Simulation summary

When F1 O3 Tb1 Ti1 [P2$_{1}$/c] is calculated with HSEsol, the density is 6.53 g/cm³ and the energy above competing phases is 14 meV/atom.